Simulation summary

AsH3 adsorbed on Ru(0001), with a full layer of H in fcc hollows, coverage 0.99 per nm², intact; rev-vdW-DF2; shortest bond from adsorbate As to surface Ru 2.58 Å